Simulation summary

We ran RPBE ΔSCF on r²SCAN+rVV10 geometries on a C atom (bonded to 2 H, C and Zn, and to Ta of the surface; one of 2 alike) of intact adsorbed ZnEt2 on TaN(100) (cubic, clean, distorted) (adsorption density 0.65 nm⁻²) (remark: its lab check passed, but had no case like this; the thin slab distorts; the surface is metastable, as it has a lower form; the slab is probably too thin, so it may be 0.4 eV off) and found that its core-level C 1s binding energy (from the Fermi level, calibrated to one measured line) is 284.73 eV.
We ran DFT-HSE06 on B on Al's site next to Ca on Al's site in wurtzite AlN (P63mc) (charge +1, spin 1, about C1 symmetry, nucleus: Al with 4 N at 1.84 to 1.92 Å, 1.88 Å from the atom with the most spin) (remark: the isotropic part lacks core polarization) and found that its principal ²⁷Al hyperfine value (smallest in size) is -23.9 MHz, its principal ²⁷Al hyperfine value (middle in size) is -26.7 MHz and its principal ²⁷Al hyperfine value (largest in size) is -27.5 MHz.
When the ligand transfer F* + AlCl(CH3)2 → Cl* + AlF(CH3)2, which hands Cl to a top Ga atom (originally bonded to 3 F and 2 O) on fluorinated β-Ga₂O₃(010) with 11.6×10¹⁴ F/cm² (in-plane supercell area: 1.37 nm2) is calculated with HSE06-D3(BJ)//r²SCAN+rVV10 (remark: r2SCAN+rVV10 missed its lab check on barriers; a higher saddle may lie on the way; a lower path may exist; a more strongly bound state lies off this path; the ligand ends on another atom; the surface is metastable, as it has a lower form), the overall barrier (largest rise from any state to a later one, desorption included) is 1.68 eV.
When the reaction N2H4* → NH2NH* + H* on Ru(0001) precovered with 1.9 chd per nm² (1.59 nm² cell, chd: 1,3-cyclohexadiene) is calculated with RPBE//rev-vdW-DF2, the activation barrier from the adsorbed reactant is 0.79 eV and the reverse activation barrier from the separately adsorbed products is 1.57 eV.
We ran binary-encounter-Bethe (BEB) theory on G0W0 levels//ωB97X-D3(BJ) on gaseous Te(vinyl)2 (name: divinyltellurium) (remark: not checked against measurements) and found that its electron-impact ionization rate coefficient (Maxwellian electrons, kT = 2 eV) is 1.1e-15 m³/s, its electron-impact ionization rate coefficient (Maxwellian electrons, kT = 3 eV) is 6.4e-15 m³/s, its electron-impact ionization rate coefficient (Maxwellian electrons, kT = 5 eV) is 3.2e-14 m³/s and its electron-impact ionization rate coefficient (Maxwellian electrons, kT = 10 eV) is 1.4e-13 m³/s.
We ran DFT-HSE06 on C on O's site next to Si on Al's site in alpha-Al2O3 (R-3c) (charge +1, spin 1, about C1 symmetry, nucleus: O with 4 Al at 1.85 to 2.03 Å, 2.58 Å from the atom with the most spin) and found that its principal ¹⁷O hyperfine value (smallest in size) is -11.9 MHz, its principal ¹⁷O hyperfine value (middle in size) is -12.3 MHz, its principal ¹⁷O hyperfine value (largest in size) is -29.6 MHz and its core-polarization part of the isotropic ¹⁷O hyperfine coupling is 4.47 MHz.
When a surface Hf atom (bonded to 6 O, and to O of the adsorbate; 1.0 Å below the adsorbate-free surface's top heavy atom) beside the adsorbed product of the step O-Hf(NMe2)3* + H2O → O-Hf(NMe2)2(OH)* + HNMe2 (earlier: Hf(NMe2)4 binds at O-H and loses NMe2 as HNMe2) on hydroxylated (001) surface of monoclinic HfO₂ with 7.6 bridging OH groups per nm² (adsorption density 0.95 nm⁻²) is calculated with HSE06 ΔSCF on r²SCAN+rVV10 geometries (remark: its lab check passed, but had no case like this; its calibration, in a metal, may not carry over; the product may have lower forms; less sure for a transition metal in a compound), the core-level Hf 4f7/2 binding energy (from the vacuum level of the adsorbate-free surface, calibrated to one measured line) is 21.32 eV.
When CoCp2 adsorbed on Co/Si-terminated CoSi(100) precovered with 5.1 CH3 per nm² (periodic surface cell of 1.56 square nanometres) is calculated with rev-vdW-DF2 (remark: this method missed its lab check on clean surfaces), the adsorption energy (negative if bound) is -0.84 eV and the change in adsorption energy from the clean surface (positive if weaker) is 0.57 eV.